First-principles data

Compound & Symmetry & Case & Functional & Mean surface energy γ [J/m^2] & Tensile surface stress averaged over both faces and all in-plane directions [N/m] \\
\hline
(10$\bar{1}$1) Pd$_{3}$B surface & P6$_{3}$22, No. 182 & Pd-terminated, with Pd and B beneath and, on the other side, Pd-terminated, with Pd and Pd beneath & DFT (r2SCAN) & 1.60 & 1.4 \\
Ca3RuO6 & R-3 & (11-20) surface, ending in half a plane of O over Ca, 2 O, Ca, 2 O, 2 Ru, 2 O, Ca, 2 O, Ca, 2 O and 2 Ca and, on the other side, ending in half a plane of O over 2 Ca, 2 O and Ca & DFT (r2SCAN) & 0.95 & 0.1 \\
(101) HoZrSb surface & I4/mmm, No. 139 & Sb-terminated, with Zr beneath and, on the other side, Ho-terminated, with Zr beneath & r2SCAN+rVV10 & 1.61 & 1.6 \\
(001) Sr$_{2}$IrPd$_{3}$Sn$_{4}$ surface & P$\bar{4}$m2, No. 115 & Sr-terminated, with Sn beneath and, on the other side, Pd-terminated, with 2 Sn beneath & DFT (r2SCAN) & 1.03 & -0.8 \\